Simulation summary

| Compound | Symmetry | System | Method | Remark | Result |
|---|---|---|---|---|---|
| CdCN2 | I-42d, No. 122 | - | WC | - | formation energy per atom 0.08 eV/atom |
| CaSr3O4 | Pm-3m, No. 221 | - | r2SCAN | - | average volume per atom 16.5 Å3/atom |
| AlGa5N3As3 | P31m, No. 157 | (10-10) surface, film thickness 16.0 Å | PBEsol | - | DOS near EF (about ±0.2 eV) 0.056 states/eV per atom |
| RuPt4Cu2Al | P4/mmm | - | r2SCAN+D3(BJ) | - | DOS near EF (about ±0.4 eV) 0.847 states/eV per atom |
| FeZrHf5As2 | Amm2, No. 38 | - | r2SCAN | - | average distance from Hf to its 2 nearest neighbors 2.727 angstrom |
| SnCdNaKS4 | I-4, No. 82 | (100) surface, film thickness 13.9 Å | SCAN+rVV10 | doubtful: it includes the strain energy of another functional's geometry | E_surf 0.41 J m-2 |
| IrYLa2O7 | Ama2, No. 40 | - | r2SCAN+rVV10 | doubtful: it includes the strain energy of another functional's geometry | formation energy per atom -2.94 eV/atom |
| Cs2IrBr5 | P4/mmm | - | r2SCAN | - | total magnetic moment per atom 0.05 Bohr magnetons per atom |
| NiCo3Se2S6 | C2/m, No. 12 | - | r2SCAN+rVV10 | - | average volume per atom 15.8 Å3/atom |
| In5PdY3 | P31m, No. 157 | neutral indium self-interstitial, 27-atom host supercell, chemical potentials taken from the elemental phases | PET-OMAD-S (machine-learned potential) | doubtful: a label or description may not fit the structure that was computed | formation energy E_f 1.85 eV |
| PtCaSi | Pnma, No. 62 | (010) surface, film thickness 4.3 Å | r2SCAN+SOC | - | DOS near EF (about ±0.2 eV) 0.545 states/eV per atom |
| Bi2O2Te | I4/mmm, No. 139 | selenium on the tellurium site, site fraction 1/5 | PBEsol | - | substitution energy -0.29 eV |
| Al2In6Sb3P3As2 | Cm, No. 8 | - | r2SCAN | - | mixing enthalpy with respect to Amm2 In3AlP3As and Amm2 In3AlSb3As 46.74 meV per atom |
| WTaSi4 | C2/m, No. 12 | neutral interstitial boron, simulation box of 36 atoms | HSE06 | - | DOS near EF (about ±0.4 eV) 0.166 states/eV per atom |
| CdSnSiO5 | C2/c | neutral Cd vacancy, 48-atom cell | r2SCAN | - | theoretical largest energy gap near the Fermi level 2.393 eV; theoretical energy separation between the highest filled and lowest empty states 0.216 eV |
| Ir3Nb2Mg | P4/mmm, No. 123 | (110) surface, film thickness 8.2 Å | HSE03 | doubtful | DOS near EF (about ±0.2 eV) 0.491 states/eV per atom |
| Ba2GeO2S2 | P21/m, No. 11 | (010) surface, film thickness 9.2 Å | r2SCAN+D3(BJ) | - | E_surf 0.64 J m-2 |
| ZnAl2SiAs4 | I-42m | - | PBEsol | - | hole effective mass (harmonic mean over directions) 0.209 m0; isotropic shear modulus μ (Hill approximation) 41.29 GPa; VRH Young's modulus 104.4 GPa; stiffness matrix element C11 111.2 GPa; stiffness matrix element C12 54.02 GPa; stiffness matrix element C13 55.39 GPa |
| Ni4CoSi10 | I4/m, No. 87 | (101) surface, film thickness 9.1 Å | HSE06 | - | work function φ 5.04 eV |
| Na2HgF4 | C2/m | (001) surface, 10.2 Å film | r2SCAN | - | ionization energy 6.95 eV |
| Sn3NiRu2Sc3 | - | (10-10) slab, around 13 Å in thickness, indices relative to the ordered structure's axes, outermost Sc exchanged for Lu | HSE06 | - | DOS near EF (about ±0.2 eV) 0.654 states/eV per atom |
| GaZnZr4C2 | P-6m2, No. 187 | niobium on the zirconium site (site 1 of 2), site fraction 1/16 | PBEsol | - | substitution energy 0.15 eV |
| Al2AgCuCo | Cmcm, No. 63 | - | PBEsol | - | DOS near EF (about ±0.4 eV) 0.770 states/eV per atom; spin polarization P close to the Fermi level -54.14 %; maximum local spin moment 1.639 μ_B; mixing enthalpy with respect to I4/mmm CoCu2Al2 and I4/mmm CoAg2Al2 26.47 meV per atom |
| PdNiGe | P-62m | - | PBEsol | - | stiffness matrix element C33 211.2 GPa; stiffness matrix element C44 89.49 GPa; Poisson's ratio νH in the Hill approximation 0.376; vL (polycrystal) 5.082 km/s; S-wave velocity of the polycrystalline material 2.269 km/s; Debye temperature from elastic wave velocities 322.8 K |
| K2NbCl6 | P-3m1 | - | r2SCAN | - | DOS near EF (about ±0.4 eV) 0.744 states/eV per atom |
| In4GeS3 | Pmmn, No. 59 | - | SG4 | - | DOS near EF (about ±0.4 eV) 0.238 states/eV per atom |
| PbBrI | R-3m, No. 166 | neutral lead self-interstitial, 24-atom host supercell, chemical potentials taken from the elemental phases | rVV10 | - | formation energy E_f 1.64 eV |
| Bi2Sb2Se3Te3 | - | sheet | PBEsol | - | ionization energy 5.34 eV |
| hexagonal perovskite VCsCl3 | - | (11-20) surface, film thickness 7.2 Å | r2SCAN | not the ground state | E_surf 0.19 J m-2 |
| PtSrO3 | Cmcm, No. 63 | (110) surface, film thickness 9.2 Å | BEEF-vdW | doubtful: it includes the strain energy of another functional's geometry | E_surf 1.35 J m-2 |
| HfNbCSn | P-3m1 | - | MACE-MPA-0 (machine-learned potential) | without LO-TO splitting | top zone-centre optical mode 482 1/cm |
| CdI2-type NiO2 | - | bromine on the oxygen site, dopant: Br, 5.56% | HSE06+D3(BJ) | - | theoretical largest energy gap near the Fermi level 1.177 eV; theoretical energy separation between the highest filled and lowest empty states 0.000 eV; total spin moment per cell 1 μ_B; maximum local spin moment 0.461 μ_B |